First-principles data

Crystal; Space group; System; Functional; Remark; Highest-frequency Γ mode without LO–TO splitting [cm^-1]
AuAgIn4; P2/m, no. 10; with the lattice vectors of AuAgSn4; PET-OMAD-S (machine-learned potential); without LO-TO splitting; 130
Mn2N; P63/mmc, no. 194; -; HSE12s; without LO-TO splitting; 657